Computed values

tetragonal Mg5SSe4 [I4/mmm], +0.75% isotropic strain within the (001) plane; PBEsol; ε(0): 19.5
tetragonal Ga4BAs5 [I-4]; PBEsol (remark: doubtful); ε(0): 15.3
orthorhombic BeCdSeTe [Pmm2], under uniaxial strain of +1.5% in the [001] direction; PBEsol (remark: doubtful); ε(0): 10.9
monoclinic Al2Si2O7 [C2/m]; r2SCAN; ε(0): 12.0
tetragonal Li2ScGaTe4 [I-4]; r2SCAN; ε(0): 8.8
MgCdO2 [R3m], at 8 GPa; r2SCAN (remark: doubtful); ε(0): 7.1
monoclinic ScInAl2N4 [C2/m]; PBEsol; ε(0): 31.4
orthorhombic Rb2Mg3GeP4 [C222]; r2SCAN; ε(0): 11.8
monoclinic Cu2CdSiO4 [C2/m]; r2SCAN; ε(0): 10.1
tetragonal Mg2Cd3Te5 [I-4m2], under uniaxial strain of +1.6% in the [100] direction; PBEsol (remark: doubtful); ε(0): 10.0
tetragonal Sr2AlBiO6 [I4/m]; r2SCAN; ε(0): 18.4
K2AcLuSe4 [P2/m]; r2SCAN; ε(0): 12.3